Computed values

According to SevenNet-l3i5 (machine-learned potential), CrW₂N₃ (P-6m2, No. 187) (remark: not the ground state) has an E_f of -0.31 eV atom⁻¹. At the PET-OMat-S (machine-learned potential) level, Ta (Im-3m, No. 229) shows an arithmetic mean of the Voigt and Reuss shear moduli of 34.41 GPa, an aggregate Young's modulus Y (VRH) of 97.26 GPa, a stiffness matrix element C11 of 226.2 GPa, a stiffness matrix element C12 of 167.9 GPa and a stiffness matrix element C44 of 38.41 GPa. Experiment gives it a shear modulus of 68.9 GPa, a Young's modulus of 186 GPa (bulk), a C11 of 261 GPa (cubic, single crystal, 298 K, adiabatic), a C12 of 161 GPa (bcc) and a C44 of 82.6 GPa (single crystal).